With r2SCAN+rVV10, we obtain for IrRuSe₄ (Pmn2₁) a magnetic moment of 0.00 μB per atom.

Calculations on Zn₄O₂NF (P2₁/m) with r2SCAN yield a magnetic moment of 0.00 μB per atom.

With r2SCAN, we obtain for MoHf₃N₆ (Pna2₁) a magnetic moment of 0.00 μB per atom.

With r2SCAN, we obtain for Bi₂Au₃Cs₃ (C2/c) a magnetic moment of 0.00 μB per atom.